First-principles data

crystal & space group & method & E$_f$ [eV/atom] \\
\hline
LiZn$_2$GaAl & I$\bar{4}$m2 & HSE06 & -0.02 \\